1. stannite Cu2ZnGeSe4 (I-42m), Re substituting for Cu, 1 in 8: PBEsol+SOC (remark: doubtful) net spin moment of the cell 0.272 μB, largest spin moment on one atom 0.108 μB, largest orbital moment on one atom, in size 0.000 μB